Q: What does DFT-HSE06 give for AlBCu2Se4 in I-4 (+1.5% uniaxial strain along [001])?
A: The mean lateral strain ε_lat is -0.549 %.

Q: What does DFT-HSE06 give for Al2PSb in R3m (+1.5% uniaxial strain along [0001])?
A: The mean lateral strain ε_lat is -0.312 %.

Q: What does DFT-r2SCAN give for CaO2Sr in I41/amd (-3% uniaxial strain along [110])?
A: The mean lateral strain ε_lat is 0.711 %.

Task: estimate the DFT-r2SCAN result for NiAs-type BaO in P63/mmc (+1.2% uniaxial strain along [1-100]).
Answer: mean lateral strain ε_lat -0.374 %

Q: What does DFT-r2SCAN give for BaIrO6Rh in P312 (-1% uniaxial strain along [0001])?
A: The mean lateral strain ε_lat is 0.152 %.

Task: estimate the DFT-r2SCAN result for NaMoCl6 in R-3 (+2% uniaxial strain along [0001]).
Answer: mean lateral strain ε_lat -0.541 %

Task: estimate the DFT-r2SCAN result for BeSe2Zn in P-4m2 (+1% uniaxial strain along [001]).
Answer: mean lateral strain ε_lat -0.324 %

Q: What does DFT-r2SCAN give for epsilon-dititanium nitride (+1.5% uniaxial strain along [110])?
A: The mean lateral strain ε_lat is -0.273 %.